With r2SCAN+rVV10, we obtain for an m-Hf0.5Zr0.5O2 (-111) slab in vacuum (P21/c, 6 cation layers) (Hf and Zr in alternate planes, with 2 H2O taken up on each face, doped with 2 Y for Hf and 1 O vacancy per 44 Å² cell, dopants in the outermost cation layer at the face with the higher vacuum level before doping) (remark: not checked against measurements) a dopant solution energy (bixbyite Y2O3 consumed, monoclinic HfO2 formed) of -0.188 eV per Y.